Computed values

formula, symmetry, case, theory, remark, result
bixbyite In2O3, Ia-3, "Co on In's site, S6-symmetric In site, neutral, 1e20 defects/cm³", PBEsol (partly with r²SCAN force constants) + T-matrix and Boltzmann transport, the same calculation in r2SCAN missed its lab check, mean phonon-defect scattering rate τ⁻¹ at a frequency of 0.5 THz 0.016 ns⁻¹; mean phonon-defect scattering rate τ⁻¹ at a frequency of 1 THz 0.22 ns⁻¹; mean phonon-defect scattering rate τ⁻¹ at a frequency of 1.5 THz 1.0 ns⁻¹; mean phonon-defect scattering rate τ⁻¹ at a frequency of 2 THz 3.4 ns⁻¹; mean phonon-defect scattering rate τ⁻¹ at a frequency of 3 THz 30 ns⁻¹; mean phonon-defect scattering rate τ⁻¹ at a frequency of 4 THz 41 ns⁻¹
gas-phase DEA channel MoOCl(NH2) + e⁻ → MoOCl + NH2⁻, -, -, B2GP-PLYP-D3(BJ)//ωB97X-D3(BJ), not checked against measurements; a ground state's spin is unsure, thermochemical onset at 0 K 3.10 eV
tetragonal copper dialuminide (CuAl2), "I4/mcm, No. 140", "(112) facet, outer planes as cut: Al/Al/Al2Cu2/Al at depths of 0.0/0.8/1.4/2.1 Å, axes: 6.0 × 6.0 × 4.9 Å", optB88-vdW//rev-vdW-DF2, not checked against measurements, work function φ 4.3 eV
"hydroxylated α-cristobalite SiO2(101) (single silanols, 4.9 OH/nm²)", -, "reaction O-SiH2(NEt2)* + OH → O-SiH(NEt2)* + H2O (hydrogen abstraction by a radical; following O-H* + SiH2(NEt2)2 → O-SiH2(NEt2)* + HNEt2; the grafted Si is bonded to one O of the surface), 1.63 nm² cell", HSE06-D3(BJ)//r²SCAN+rVV10 with a ωB97M-V cluster correction, not checked against measurements; no saddle was found, effective barrier with desorption included (largest climb from any state to a later one along the reaction path) 0.57 eV
the gas-phase dissociative electron attachment e⁻ + NiMe → Ni + CH3⁻, -, -, ωB97M-V//ωB97X-D3(BJ), not checked against measurements; the double hybrid and the other functionals disagree, thermochemical onset at 0 K 2.57 eV
tetragonal moly disilicide (MoSi2), "I4/mmm, No. 139", "free-standing 1.13 nm thick (110) film, 5 atomic layers, with 5.6 H atoms/nm² adsorbed in an ordered layer on the top face, 300 K, current along [1-1-1]", DFT-r2SCAN, not checked against measurements, ballistic electrical conductance per unit width with a rigid -0.2 eV shift of the Fermi level 6.46 G₀/nm; ballistic electrical conductance per unit width with a rigid -0.1 eV shift of the Fermi level 5.09 G₀/nm; ballistic electrical conductance per unit width with a rigid +0.1 eV shift of the Fermi level 4.86 G₀/nm; ballistic electrical conductance per unit width with a rigid +0.2 eV shift of the Fermi level 5.24 G₀/nm
aqueous cleavage of the Si-O bond of Si(CH2SiH3)(OH)2-OSiH3 (a cluster model of a low-k film or a silane's monolayer) by HF with H3O⁺, -, "3 further explicit waters, etchant at 1 mol/L, its parts already together, associative path", r²SCAN-D4/SMD//B3LYP-D4, this method missed its lab check, "ΔG_IM4 relative to the sum of the isolated reactants (adduct, T = 25 °C) 45.1 kJ mol⁻¹; G(product complex) − G(separated reactants) at 25 °C 8.6 kJ mol⁻¹"
electron-induced ion-pair dissociation of gaseous ZrF4(CO) into CO⁺ and ZrF4⁻, -, -, r²SCAN-D4//ωB97X-D3(BJ), not checked against measurements, thermochemical onset at 0 K 13.55 eV
"Hf0.5Zr0.5O2:(Nb,N) in the polar Pca2₁ phase, 6.25% cation-site Nb and 3.12% anion-site N", -, "stress-free, one quasi-random Hf15Zr15Nb2O62N2 cell, uniform polarization reversal with oxygen crossing the cation planes, through Pbcm", r²SCAN+rVV10, -, V/N_cation at the transition state 32.68 Å3; theoretical electronic band gap (at the transition state) 3.6 eV
monoclinic P21/c HfO2 with 6.25% cation-site Ba doping and 3.12% of O sites vacant for charge compensation, -, "stress-free, one quasi-random Hf30Ba2O62 cell", r²SCAN+rVV10, not checked against measurements, "bulk modulus (Voigt–Reuss–Hill average) 194 GPa; isotropic aggregate shear modulus, (G_V + G_R)/2 88 GPa"
amorphous InGaZnO4, -, "Zn atom (bonded to 6 O; 3.81 Å from the defect) at an O vacancy (charge 0; the missing O was bonded to 2 Ga and 1 Zn; nearest metals Ga at 1.1 Å, Zn at 2.1 Å, Ga at 2.8 Å, Ga at 3.0 Å and Ga at 3.2 Å)", DFT-r2SCAN, such values missed their lab check; a learned potential made the glass, ⁶⁷Zn quadrupolar coupling constant C_Q 9.4 MHz; EFG asymmetry parameter η 0.87
C2H6 on the (111) surface of rhodium, -, -, optB88-vdW//rev-vdW-DF2, the same calculation in rev-vdW-DF2 missed its lab check on binding energies, "G_ads (harmonic), 10 Pa, 200 °C 0.60 eV; G_ads (harmonic), 10 Pa, 300 °C 0.80 eV; G_ads (harmonic), 10 Pa, 400 °C 0.98 eV"
the reaction Al(CH3)3Cl* + CoCl* → Al(CH3)2Cl* + Co(CH3)Cl* on Al/Co-terminated CoAl(110), -, -, optB88-vdW//rev-vdW-DF2, "the same calculation in rev-vdW-DF2 missed its lab check; the program warned about an electronic state; the path may rise further; only an estimate, as no saddle converged", "E_TS − E_IS, with the reactants adsorbed separately as the initial state 0.73 eV"
amorphous indium gallium zinc oxide with an atomic ratio of In:Ga:Zn = 2:1:3, -, "Ga atom (with a share of the trapped electrons; neighbours O at 1.89, 1.93 and 1.96 Å; nearest metal In at 2.83 Å; 1.55 Å from the defect) at an O vacancy (charge 0; the missing O was bonded to 1 In, 2 Ga and 1 Zn; nearest metals Ga at 1.5 Å, In at 1.9 Å, Zn at 2.0 Å, Ga at 2.4 Å and In at 3.2 Å)", DFT-r2SCAN, such values missed their lab check; a learned potential made the glass, ⁷¹Ga QCC (C_Q) -17.6 MHz; EFG asymmetry parameter η 0.48
an extra Ti atom in amorphous W36Si14N50, -, "relaxed from the largest voids, mean over sites", PBEsol on r²SCAN geometries, the same calculation in r2SCAN missed its lab check; a learned potential made the glass; some hops don't start from their lowest state; the glass settled further at some sites; other atoms move most in some hops; single hops understate the barrier to diffusion, "minimum migration energy for one hop 1.42 eV; transition-state solution energy for the easiest hop, relative to bulk titanium -0.99 eV"
gas-phase dissociation c-C4HF7⁺ (rearranged) → c-C4F7⁺ + H, -, parent molecule: heptafluorocyclobutane, ωB97M-V//ωB97X-D3(BJ), not checked against measurements, energy of dissociation at 0 K 3.24 eV